DFT results

Sc2TaNbO8 in P2 was studied in HSE06, where its calculated Eg (direct) equals 5.308 eV and its optical transition energy (median) equals 9.245 eV.

Within M08-HX, rhombohedral As1 B2 Bi1 in #160 (remark: doubtful) is found to have a calculated Eg (direct) of 2.941 eV.

Within HSE06, PtN2 in Pa-3 (-1% biaxial strain in the (111) plane) is found to have a calculated Eg (direct) of 2.908 eV, an orientationally averaged effective hole mass (harmonic average) of 0.291 m₀, a total energy per atom referenced to zero strain of 3.547 meV atom⁻¹ and an average in-plane stress (σxx + σyy)/2 (tensile > 0) of -6.298 GPa.

Within HSE06, rhombohedral Cl3 Pb1 Rb1 in #167 (on the lattice of RbPbBr3) is found to have a calculated Eg (direct) of 3.543 eV and an orientationally averaged effective hole mass (harmonic average) of 0.354 m₀.

Within SCAN, Al4PAsSb2 in I-42m is found to have a calculated Eg (direct) of 1.288 eV.

orthorhombic Cs1 F7 Y2 in #65 was studied in HSE06, where its calculated Eg (direct) equals 8.909 eV.

Within TASK, tetragonal O3 S1 Zn4 in #121 (+1.6% uniaxial strain along [110]) is found to have a calculated Eg (direct) of 2.136 eV.

Within HSE06, tetragonal Ca1 Pb4 Se5 in #87 (on the lattice of CaPb4S5) is found to have a calculated Eg (direct) of 1.366 eV and an optical transition energy (median) of 3.656 eV.